Computed values

Ca2CrHfO6 [P2_1/c, No. 14] by r2SCAN+U → bulk modulus 183 GPa
LiNi6O6F [I4/mmm, No. 139] by r2SCAN+U → hole mass (in the ab plane) 0.70 m_e
C12H10Br2Te [I4_1, No. 80] by r2SCAN+rVV10 shifted to the HSE06 gap → refractive index at 589 nm (across c) 2.17, refractive index at 589 nm (along c) 1.91
SrBi2IrO6 [P2_1/c, No. 14] by r2SCAN → electron mass (along b) 3.9 m_e, electron mass (at 10° from c) 11 m_e, electron mass (at 10° from the normal to the bc plane) 27 m_e